HSE06 ΔSCF on r2SCAN+rVV10 geometries predicts that an Al atom (bonded to 3 Cl, and to 3 O of the surface) of intact adsorbed Al2Cl6 on hydroxylated α-Al2O3(0001) slab carrying 15.3 bridging OH groups per square nanometer of surface (coverage 0.73 per nm²) (remark: its lab check passed, but had no case like this; partly dissociated, with a bond stretched by over 18%) has a ΔE_B(Al 2p3/2) relative to the substrate line of 1.60 eV.

PBEsol ΔSCF on r2SCAN+rVV10 geometries gives a surface Al atom (bonded to 3 N and F; 1.8 Å below the adsorbate-free surface's top heavy atom) beside intact adsorbed H2O on AlN(0001) with 3/4 ML of F (1 ML = one per top-layer Al atom) (coverage 1.00 per nm²) (remark: its lab check passed, but had no case like this; the slab has an unscreened polarization field; the slab's own field lowers the top's lines by roughly 0.55 eV against the substrate's; a bond of the surface opens) a ΔE_B(Al 2p3/2) relative to the substrate line of 0.95 eV.